rhombohedral CuAl₃ in R3̄m, No. 166; r²SCAN; Fermi-surface average of v_F 10.50 10⁵ m/s
monoclinic Sc₃InAlN₅ in Cm, No. 8, biaxially strained by +3.6% in the (100) plane, cell otherwise fixed; PBEsol; orientationally averaged effective hole mass (harmonic average) 0.527 m₀
pyrite-type platinum diarsenide; PBEsol; ν_VRH 0.254; longitudinal wave velocity of the polycrystalline aggregate 5.112 km s⁻¹; transverse elastic wave velocity in the polycrystal 2.936 km s⁻¹; Debye temperature from elastic constants 371.5 K; vs experiment: Debye temperature = 325 K (approximate)
rock-salt niobium carbide; PBE; C44 165.2 GPa; ν_VRH 0.227; longitudinal wave velocity of the polycrystalline aggregate 8.592 km s⁻¹; transverse elastic wave velocity in the polycrystal 5.105 km s⁻¹; Debye temperature from elastic constants 750.4 K; vs experiment: C44 = 150 GPa (rock salt, single crystal), Poisson's ratio = 0.22 (cubic, 293 K), Debye temperature = 740 K (NaCl type, from elastic constants)
monoclinic TiVSiGe in Pm, No. 6, under biaxial strain of -1.6% in the (010) plane; PBEsol; computed band-gap energy 0.0 eV
MoSeTe in P63mc; vdW-DF-cx; orientationally averaged effective hole mass (harmonic average) 1.105 m₀
trigonal WGe₂SiO₈ in P3, No. 143; PBE; cell volume per atom 21 Å³ per atom
EuZnAl in Pnma; PBE+U; magnetic moment per atom 2.4 μB per atom
tetragonal Ti₂Cd in I4/mmm, No. 139; PBE; lowest zone-centre optic mode frequency (negative when imaginary) 101.3 cm^-1
cubic Ni₂ZnSi in Fm3̄m, No. 225; PET-OMat-S (machine-learned potential); G_VRH 42.25 GPa; polycrystalline Young's modulus (Hill) 117.1 GPa; C11 194.0 GPa; C12 159.0 GPa; C44 75.22 GPa; ν_VRH 0.386
rhombohedral RbHg₂BO₃F₂ in R32, No. 155; mBJ (remark: doubtful); orientationally averaged effective hole mass (harmonic average) 2.683 m₀
BaCaTi2O6 in Pmm2; MACE-MPA-0 (machine-learned potential) (remark: doubtful: it relaxed to a cell whose proportions differ from the given one's by over 8%); cell volume per atom 13 Å³ per atom